{"formula": "Ba2Sn2N3F3", "sg": "Cm", "xc": "PET-MAD-S 1.6 (machine-learned potential)", "bulk modulus K [GPa]": 76}